| Crystal | Space group | System | Functional | Remark | Result |
|---|---|---|---|---|---|
| VZnCd2Ga3 | C2/m | - | DFT (PBEsol) | doubtful: the cell and its end members may not have kept one structure | energy of mixing from VZn3Ga3 and VCd3Ga3 in the R-3m structure 11.44 meV/atom |
| CsMnVCl6 | P312 | - | DFT (r2SCAN) | - | spin polarisation near the Fermi level 100 %; largest spin moment on one atom 4.525 μB |
| wurtzite-derived Zn2PN3 | - | Ni_P defect, 25% Ni doping | PBEsol+U | - | net spin moment of the cell 1.044 μB; largest spin moment on one atom 0.915 μB |
| ZrTeS4 | - | Nb substituting for Te in a sheet, 1 in 6 | PET-OMat-S (machine-learned potential) | - | substitution energy -2.8 eV |
| (110)-oriented BaPt2Sb2 surface | C2/m | 9.5 Å slab | r2SCAN+rVV10+SOC | - | density of states within about 0.2 eV of the Fermi level 0.499 states/eV per atom |
| MnRh6SiAs3 | P-6m2 | neutral V_Rh defect (4-fold site), cell size N_atoms = 33 | DFT (r2SCAN) | - | mean outward shift of the defect site's first shell of neighbours -0.070 Å; largest shift of a host atom 0.135 Å |
| MnAu5In | P4/mmm | Sn_In defect, 1 of 4 replaced | DFT (PBEsol) | - | density of states within about 0.4 eV of the Fermi level 0.442 states/eV per atom; spin polarisation near the Fermi level -23.24 %; net spin moment of the cell 17.46 μB; largest spin moment on one atom 4.117 μB |
| (010)-oriented Mg2Cd2ZnS5 surface | Cm | 8.0 Å slab | hybrid DFT (HSE06) | - | ionization energy 6.9 eV |
| (110)-oriented MgLaAgIn surface | F-43m | 7.7 Å slab | HSE03+SOC | - | theoretical band gap 0.0 eV |
| Pt2Pd4GeSi2 | P1 | Cu_Pt defect (3-fold site), 1 of 6 replaced | hybrid DFT (HSE06) | - | density of states within about 0.4 eV of the Fermi level 0.132 states/eV per atom |
| Mg2Nb2O7 | C2/m | - | DFT (PBEsol) | - | formation energy -2.7 eV/atom |
| Au5In | R32 | - | DFT (r2SCAN) | doubtful | density of states within about 0.4 eV of the Fermi level 0.312 states/eV per atom |
| RbSnCl2I | P-1 | neutral V_Cl defect, cell size N_atoms = 30 | hybrid DFT (HSE06) | - | theoretical widest gap near the Fermi level 1.301 eV; theoretical gap between filled and empty levels 1.173 eV; net spin moment of the cell 1 μB; largest spin moment on one atom 0.193 μB |
| Li2AlGaTeSe3 | P1 | - | PBE0 | - | theoretical band gap 3.8 eV |
| Ni2TeSe3 | R-3m | - | r2SCAN+D3(BJ) | - | volume 20 Å³/atom |
| LaIrPdAs2 | P4/nmm | Pb_As defect (5-fold site), 1 of 16 replaced | hybrid DFT (HSE06) | doubtful: the differences between the cells may be largely numerical noise or rounding | density of states within about 0.4 eV of the Fermi level 0.332 states/eV per atom |